With SevenNet-0 (machine-learned potential), we obtain for Fe3As2 in No. 164 (on the lattice of Ru3As2) a lowest optical phonon frequency at Γ (imaginary shown as negative) of -41.82 cm⁻¹.
Calculations on Al4PAsSb2 in No. 121 with GGA-PBEsol yield a transverse elastic wave velocity in the polycrystal of 3.025 km s⁻¹ and a Debye temperature (elastic) of 342.1 K.